Simulation summary

Q: What does r2SCAN+rVV10 give for a SrMg2N2(0001)/4H SiC(0001)A junction?
A: The work of separation W_sep is 2.47 J m-2, the minimum interfacial distance is 1.20 Å and the interface dipole Δ is -4.52 eV.

Task: estimate the r2SCAN+rVV10 result for a Fe3C(110)/SiC2N4(111) junction (remark: this method failed a lab check: work of separation).
Answer: work of separation W_sep 0.82 J m-2